First-principles data

Formula  Symmetry  Method  Result
Bi$_{2}$ZnZrO$_{6}$  R3  r2SCAN shifted to the HSE06 gap  refractive index at long wavelengths 2.29; electronic permittivity 5.25; refractive index at 589 nm 2.37; birefringence at long wavelengths 0.063; birefringence at 589 nm 0.077; Abbe number 22
LaCu$_{10}$Ag  Pmmm  DFT-r2SCAN  mean Bader charge (La) 1.49 e; mean Bader charge (Cu) -0.15 e; mean Bader charge (Ag) 0.05 e
C$_{6}$H$_{5}$Cl$_{3}$KNO$_{5}$Ru  P-1  r2SCAN+rVV10  mean Bader basin volume (K) 19.4 Å³; mean Bader basin volume (Ru) 12.1 Å³; mean Bader basin volume (C) 8.9 Å³; mean Bader basin volume (O) 15.2 Å³; mean Bader basin volume (N) 11.8 Å³; mean Bader basin volume (H) 5.2 Å³
CeAuGeH  P4/nmm  DFT-r2SCAN  sizes of spin moments (with spin-orbit coupling, Ce) 0.81 μB
La$_{2}$Ru$_{5}$Si$_{4}$  Fmmm  DFT-r2SCAN  bulk modulus 157 GPa
Ca$_{4}$CdTe$_{5}$  R-3m  r2SCAN+rVV10  nearest neighbours (Cd–Te) 3.06 Å; nearest neighbours (Ca–Te) 3.16 Å
Er7FeI12  R-3  r2SCAN+rVV10  mean Bader charge (Er) 1.56 e; mean Bader charge (Fe) -2.63 e; mean Bader charge (I) -0.69 e
K$_{3}$(B$_{12}$H$_{12}$)I  R-3m  DFT-r2SCAN  electron mass (in the ab plane) 0.41 m_e; electron mass (along c) 0.53 m_e
MgPtZn  P-62m  DFT-r2SCAN  absorption of a small sphere in water (400 to 700 nm) 20 μm²/μm³; absorption of a small sphere in water (700 to 1350 nm) 3.2 μm²/μm³
Mn$_{6}$(PO$_{4}$)$_{4}$·H$_{2}$O  Cc  r2SCAN+U  elastic constant (C44) 33.9 GPa; elastic constant (C55) 35.3 GPa; elastic constant (C66) 28.0 GPa; elastic constant (C15) -8.7 GPa; elastic constant (C25) 1.7 GPa; elastic constant (C35) 0.6 GPa
Zr3CN2  Immm  DFT-r2SCAN  plasma frequency 6.71 eV; rms Fermi velocity 8.66 ×10⁵ m/s; resistivity times mean free path 9.97 ×10⁻¹⁶ Ω m²; lowest plasma frequency 5.86 eV; highest plasma frequency 7.41 eV; resistivity times mean free path along best axis 8.60 ×10⁻¹⁶ Ω m²
Zr$_{2}$InN  Cmcm  DFT-r2SCAN  field gradient Vzz (In) 9.56 ×10²¹ V/m²; field gradient's asymmetry (In) 0.39; quadrupole coupling size (In) 178 MHz; highest NQR line (In) 29.4 MHz; field gradient Vzz (N) -0.34 ×10²¹ V/m²; field gradient's asymmetry (N) 0.67
Cu$_{2}$HgSiSe$_{2}$S$_{2}$  C2  DFT-r2SCAN  shear modulus 27.8 GPa; Young's modulus 74.0 GPa; Poisson ratio 0.33; density 5.77 g/cm³; hydrostatic bulk modulus 72.7 GPa; universal anisotropy index 0.84
Ag$_{2}$Te$_{3}$S  Cc  r2SCAN+rVV10  field gradient Vzz (S) 17.5 ×10²¹ V/m²; field gradient's asymmetry (S) 0.24; quadrupole coupling size (S) 29.3 MHz; highest NQR line (S) 14.8 MHz
NbRhCu  I4mm  DFT-r2SCAN  mean Bader basin volume (Nb) 13.2 Å³; mean Bader basin volume (Rh) 17.6 Å³; mean Bader basin volume (Cu) 13.1 Å³
Cm$_{2}$SeCl$_{4}$  C2/c  r2SCAN+rVV10  sizes of spin moments (with spin-orbit coupling, Cm) 6.54 μB